Q: What does PET-OMat-S (machine-learned potential) give for LaMnAsO6 in P312?
A: The bulk modulus is 145 GPa.

Q: What does PBEsol give for HfRuCuSi2 in I-4m2?
A: The bulk modulus is 190 GPa.

Q: What does PET-OMAD-S (machine-learned potential) give for HfZrZn2 in P4mm?
A: The bulk modulus is 96 GPa.

Task: estimate the PBEsol result for NbWMo4 in P3m1.
Answer: bulk modulus 271 GPa

Q: What does PBEsol give for SrPtSeO6 in P312?
A: The bulk modulus is 113 GPa.

Q: What does PBEsol give for Ca2Ga3Ge in Cm?
A: The bulk modulus is 55 GPa.

Q: What does PET-OMat-S (machine-learned potential) give for V4N in Cmmm?
A: The bulk modulus is 207 GPa.

Q: What does PBEsol give for CsKGe2F6 in Pm?
A: The bulk modulus is 14 GPa.

Task: estimate the PBEsol result for Cd6Se3Te2S in P31m.
Answer: bulk modulus 49 GPa

Q: What does MACE-MPA-0 (machine-learned potential) give for Li2SrSnTe4 in I-42m?
A: The bulk modulus is 25 GPa.

Task: estimate the PBEsol result for Ca2Rh2Hg in Immm.
Answer: bulk modulus 83 GPa

Task: estimate the PET-OMat-S (machine-learned potential) result for AlSc2In in P4/mmm.
Answer: bulk modulus 67 GPa

Task: estimate the PBEsol result for SrMg2P2 in I4/mmm.
Answer: bulk modulus 49 GPa

Task: estimate the PET-OMAD-S (machine-learned potential) result for Al6PAs4Sb in Pmm2.
Answer: bulk modulus 66 GPa

Task: estimate the PBEsol result for Sb4S5Te in C2/m.
Answer: bulk modulus 18 GPa

Q: What does PBEsol give for MgCd3B8 in P6/mmm?
A: The bulk modulus is 158 GPa.

Q: What does PET-MAD-S 1.6+D3(BJ) (machine-learned potential) give for K3HCl2 in P-3m1?
A: The bulk modulus is 17 GPa.

Q: What does MACE-MPA-0 (machine-learned potential) give for SrHfPd2 in P4/mmm?
A: The bulk modulus is 66 GPa.

Q: What does PET-OMAD-S (machine-learned potential) give for chalcopyrite copper gallium telluride in I-42d?
A: The bulk modulus is 53 GPa.
When it is measured, the bulk modulus is 44 GPa (chalcopyrite).

Q: What does MACE-MPA-0 (machine-learned potential) give for VMnIn in I4mm?
A: The bulk modulus is 106 GPa.

Task: estimate the PET-OMat-S (machine-learned potential) result for La2Mn3CoGe4 in C222.
Answer: bulk modulus 85 GPa

Q: What does PBEsol give for MgZnTiSnO6 in R3?
A: The bulk modulus is 154 GPa.

Q: What does PBEsol give for YLuAl2O6 in R-3?
A: The bulk modulus is 158 GPa.

Task: estimate the PET-OMAD-S (machine-learned potential) result for Li3Sr3P2Sb in P-62m.
Answer: bulk modulus 40 GPa